Computed values

oxygen vacancy in amorphous In–Zn–O (In:Zn = 2:1) by HSE06 (remark: a learned potential made the glass; probably too shallow; leaves out levels buried in the valence band; some of its traps are shallow in r2SCAN, and may ionise in a larger cell) -> standard deviation over sites of the occupied Kohn-Sham defect level, charge 0 0.33 eV